Simulation summary

Na2As2SeS3 (space group No. 1); r²SCAN, static, by perturbation theory; static powder d_eff 54.43 pm/V; maximum static SHG coefficient for parallel polarizations 122.32 pm/V
LiSi2P5 (space group C2/m); r²SCAN+rVV10; E_f -0.26 eV atom⁻¹